DFT results

Crystal	Case	Functional	Remark	Result
amorphous Si2N2O network	reaction Si-N + HF → Si-F + H-N of one molecule with one Si-N bond, reactant geometry, molecule beside one Si–N bond (1.75 Å) picked for low saddle-point energy, attacked Si bound to 4 N, leaving N shared by 3 Si, angles of 115° and 154° with this bond	r2SCAN+rVV10	a learned potential made the glass	distance from the attacked Si to the leaving N 1.79 Å; distance from the attacked Si to the molecule's F 2.99 Å; distance from the molecule's F to the transferred H 0.98 Å; distance from the leaving N to the transferred H 1.63 Å
non-crystalline SiBCN with 8 atom % H (represented by Si28B24N54C8H10)	reaction Si-N + HF → Si-F + H-N of one molecule with one Si-N bond, at one 1.83 Å bond picked for a low product, with the attacked Si bonded to 3 N and 1 C, and the leaving N to 1 B and 2 Si at angles of 97° and 127° to the bond, in the product	r2SCAN+rVV10	the glass is a bond-switching model	distance from the attacked Si to the leaving N 3.53 Å; distance from the attacked Si to the molecule's F 1.62 Å; distance from the molecule's F to the transferred H 2.47 Å; distance from the leaving N to the transferred H 1.02 Å
amorphous Si3N4	reaction Si-N + HF → Si-F + H-N of one molecule with one Si-N bond, at one 1.66 Å bond picked for a low transition state, with the attacked Si bonded to 4 N, and the leaving N to 3 Si at angles of 113° and 121° to the bond, in the product	r2SCAN+rVV10	a learned potential made the glass; the attacked bond doesn't fully break	distance from the attacked Si to the leaving N 1.77 Å; distance from the attacked Si to the molecule's F 1.62 Å; distance from the molecule's F to the transferred H 2.19 Å; distance from the leaving N to the transferred H 1.04 Å
silicon-rich amorphous SiN:H containing 13 at.% hydrogen (modeled as Si52N56H16)	reaction Si-N + H2O → Si-OH + H-N of one molecule with one Si-N bond, at one 1.78 Å bond picked for a low transition state, with the attacked Si bonded to 3 N and 1 Si, and the leaving N to 3 Si at angles of 103° and 113° to the bond, with the molecule beside it, before it reacts	r2SCAN+rVV10	the glass is a bond-switching model	distance from the attacked Si to the leaving N 1.83 Å; distance from the attacked Si to the molecule's O 2.02 Å; distance from the molecule's O to the transferred H 0.99 Å; distance from the leaving N to the transferred H 2.47 Å
amorphous SiCN:H dielectric whose H atomic fraction is 21% (represented by Si46N32C26H28)	reaction Si-N + H2O → Si-OH + H-N of one molecule with one Si-N bond, at one 1.81 Å bond picked as typical, with the attacked Si bonded to 3 N and 1 C, and the leaving N to 3 Si at angles of 113° and 121° to the bond, with the molecule beside it, before it reacts	r2SCAN+rVV10	the glass is a bond-switching model; other bonds change too	distance from the attacked Si to the leaving N 1.80 Å; distance from the attacked Si to the molecule's O 4.96 Å; distance from the molecule's O to the transferred H 0.99 Å; distance from the leaving N to the transferred H 3.61 Å
a-SiN:H with 20 at.% H (Si44N62H26 model)	reaction Si-N + H2 → Si-H + H-N of one molecule with one Si-N bond, in the product state for one representative 1.71 Å Si–N bond, attacked Si initially coordinated by 4 N, leaving N by 3 Si at 111° and 131° to that bond	r2SCAN+rVV10	the glass is a bond-switching model; the attacked bond doesn't fully break	distance from the attacked Si to the leaving N 1.93 Å; distance from the attacked Si to the molecule's attacking H 1.50 Å; distance from the molecule's attacking H to the transferred H 2.26 Å; distance from the leaving N to the transferred H 1.04 Å
hydrogenated amorphous silicon carbonitride (SiCN:H) with 39% H (modelled as Si36N22C28H54)	reaction Si-N + HF → Si-F + H-N of one molecule with one Si-N bond, at one 1.77 Å bond picked as typical, with the attacked Si bonded to 1 N and 3 C, and the leaving N to 3 Si at angles of 113° and 119° to the bond, with the molecule beside it, before it reacts	r2SCAN+rVV10	the glass is a bond-switching model	distance from the attacked Si to the leaving N 1.81 Å; distance from the attacked Si to the molecule's F 3.47 Å; distance from the molecule's F to the transferred H 0.99 Å; distance from the leaving N to the transferred H 1.59 Å
non-crystalline SiOCN with 11 atom % H (represented by Si40O40N18C10H14)	reaction Si-N + HF → Si-F + H-N of one molecule with one Si-N bond, at one 1.72 Å bond picked as typical, with the attacked Si bonded to 2 O and 2 N, and the leaving N to 3 Si at angles of 122° and 127° to the bond, in the product	r2SCAN+rVV10	the glass is a bond-switching model; the attacked bond doesn't fully break	distance from the attacked Si to the leaving N 1.91 Å; distance from the attacked Si to the molecule's F 1.72 Å; distance from the molecule's F to the transferred H 1.93 Å; distance from the leaving N to the transferred H 1.04 Å